Q: What does r²SCAN give for Cs2AgAuTiS4 in C222?
A: The hole mass (harmonic mean over directions) is 0.762 m_e, the highest zone-centre vibration of the computed cell is 403.7 cm⁻¹ and the energy of mixing from Cs2Ag2TiS4 and Cs2Au2TiS4 in the C222 structure is 1.039 meV/atom.

Task: estimate the HSE result for RuAl2 in Fm-3m.
Answer: formation energy -0.41 eV/atom

Task: estimate the GGA-PBEsol result for infinite-layer CaCuO2 (+3% equibiaxial strain in (100), other strain components zero).
Answer: lowest optical phonon at the zone centre (negative if imaginary) -51.81 cm⁻¹

Task: estimate the GGA-PBEsol result for Sr2ZnSe2F2 in P-4m2 (remark: without LO-TO splitting).
Answer: highest zone-center phonon 306 cm-1

Q: What does SevenNet-0 (machine-learned potential) give for TaMo2 in Cmcm?
A: The shear modulus (Hill average) is 39.14 GPa, the Young's modulus (Hill average) is 111.3 GPa, the Poisson's ratio (Hill average) is 0.422, the longitudinal speed of sound in a polycrystal is 4.830 km/s, the transverse speed of sound in a polycrystal is 1.778 km/s and the elastic Debye temperature is 235.3 K.

Task: estimate the GGA-PBEsol result for PdNiSn in P4/nmm.
Answer: lowest optical phonon at the zone centre (negative if imaginary) 52.52 cm⁻¹

Q: What does HSE give for BaMn2Sn2 in I4/mmm?
A: The volume is 27.4 Å³/atom.

Task: estimate the HSE result for AuCuAl2Se4 in I-4 (sheared by +2.25% between the [100] and [001] axes) (remark: without LO-TO splitting).
Answer: highest zone-center phonon 369 cm-1

Q: What does AM05 give for HfCu3SeS3 in R3m?
A: The formation energy is -0.56 eV/atom.

Q: What does GGA-PBEsol give for NbP2 in C2/m (+0.5% (001) biaxial strain) (remark: without LO-TO splitting)?
A: The highest zone-center phonon is 434 cm-1.

Q: What does rSCAN give for Ga4B2As3Sb3 in P3m1?
A: The volume is 22.7 Å³/atom.

Task: estimate the WC result for Sc3AgIr2 in P-3m1 (remark: doubtful: it includes the strain energy of another functional's geometry).
Answer: energy of mixing from ScIr and ScAg in the Pm-3m structure -8.708 meV/atom

Q: What does PET-MAD-S 1.6 (machine-learned potential) give for Hf2TiGeO8 in Cmmm?
A: The volume is 11.2 Å³/atom.

Task: estimate the HSEsol result for InGa2 in I4/mmm.
Answer: calculated band gap 0.00 eV

Task: estimate the TPSS result for VTi2Se4Te2 in C2/m (remark: doubtful: it includes the strain energy of another functional's geometry).
Answer: formation energy -0.86 eV/atom

Task: estimate the MACE-MPA-0 (machine-learned potential) result for Pb2MgN6C6O6 in R-3.
Answer: shear modulus (Hill average) 20.86 GPa, Young's modulus (Hill average) 56.99 GPa, elastic constant C11 178.9 GPa, elastic constant C12 73.94 GPa, elastic constant C13 43.48 GPa and elastic constant C33 62.47 GPa

Task: estimate the optB88-vdW result for YCuNiP2 in I-4m2.
Answer: density of states within about 0.2 eV of the Fermi level 0.494 states/eV per atom

Q: What does LDA give for Hg2SbPO4I2 in Pm?
A: The electron effective mass is 0.81 m_e.

Q: What does r²SCAN give for Sr2CuO2I in R-3m?
A: The formation energy is -2.21 eV/atom.

Q: What does r²SCAN give for PbBe7S5Se3 in P3m1?
A: The formation energy is -0.95 eV/atom.

Task: estimate the M06-SX result for Al4PAsSb2 in I-4.
Answer: calculated smallest direct gap 1.804 eV

Task: estimate the LDA result for NbN in Pm-3m (remark: without LO-TO splitting).
Answer: highest zone-center phonon 541 cm-1

Task: estimate the r²SCAN result for Ag2ZnTiS4 in I-4.
Answer: calculated band gap 1.29 eV

Q: What does GGA-PBEsol give for Rb2AsCl5 in I4mm (remark: without LO-TO splitting)?
A: The highest zone-center phonon is 375 cm-1.

Q: What does r²SCAN give for K2YO6Br in Fm-3m (constrained to the K2YO6I lattice) (remark: doubtful)?
A: The mean electronic relative permittivity is 3.941 and the long-wavelength refractive index (mean over directions) is 1.985.

Q: What does HSE give for Al2CO in I-42d?
A: The calculated band gap is 2.85 eV.

Task: estimate the r²SCAN result for MgPd2O3 in Immm.
Answer: density of states within about 0.4 eV of the Fermi level 0.450 states/eV per atom and highest zone-centre vibration of the computed cell 459.4 cm⁻¹

Q: What does HSE give for Sc3Sb2Se in Immm (-3.6% axial strain along [100] at fixed cross-section) (remark: without LO-TO splitting)?
A: The highest zone-center phonon is 265 cm-1.

Task: estimate the r²SCAN result for Pd3Se2 in R32 (remark: without LO-TO splitting).
Answer: highest zone-center phonon 213 cm-1

Task: estimate the SCAN+rVV10 result for Mg3ZnSi2O8 in P-3m1 (remark: doubtful).
Answer: hole mass (harmonic mean over directions) 1.942 m_e

Q: What does optB88-vdW give for Na2CdSnS4 in I-4?
A: The volume is 27.0 Å³/atom.

Q: What does GGA-PBEsol give for Na2MgZrSe4 in P2/m (remark: without LO-TO splitting)?
A: The highest zone-center phonon is 272 cm-1.